Simulation summary

r2SCAN predicts that MnTi2Se4 in C2/m has a saturation magnetic polarisation Js of 0.24 T and a spin polarization at EF of -98 %. r2SCAN predicts that K3PuF6 (potassium plutonium fluoride) in P21/c has a saturation magnetic polarisation Js of 0.30 T.